DFT results

1. isolated slab with 8 metal-atom layers built from bulk ferroelectric Pca21 HfO2 in the (110) orientation, polarization along c, H2O adsorbed on both sides, 5 per side per 36 Å² surface cell: LDA on r²SCAN+rVV10 geometries (remark: not checked against measurements) energy relative to the bulk monoclinic (P21/c) phase and free H2O at 0 K -409.1 meV per cation, energy of the crystal that it was cut from relative to the bulk monoclinic (P21/c) phase 48.6 meV per cation
2. a free-standing (-111) film of 3 cation layers cut from monoclinic (P21/c) Hf0.5Zr0.5O2, Hf and Zr in alternate planes, with 4 H2O taken up on each face per 44 Å² cell: r²SCAN+rVV10 (remark: not checked against measurements) energy relative to the bulk monoclinic (P21/c) phase and free H2O at 0 K -182.3 meV per cation
3. free-standing (110) slab of monoclinic (P21/c) ZrO2 with 8 cation layers, 39 Å² surface cell, 3 H2O added to each of the top and bottom faces: r²SCAN on r²SCAN+rVV10 geometries (remark: not checked against measurements) energy relative to the bulk monoclinic (P21/c) phase and free H2O at 0 K -93.1 meV per cation